With r2SCAN, we obtain for intragranular diffusion of Ga in bulk Cu (remark: this method missed its lab check) a substitutional Ga energy relative to the most stable Ga site there of 0.00 eV and an energy of the Ga_Cu–v_Cu pair above the most favourable Ga configuration there of 1.04 eV.
With r2SCAN, we obtain for Ga diffusion in the fcc Ir matrix, away from grain boundaries (remark: this method missed its lab check) a substitutional Ga energy relative to the most stable Ga site there of 0.00 eV and an energy of the Ga_Ir–v_Ir pair above the most favourable Ga configuration there of 1.55 eV.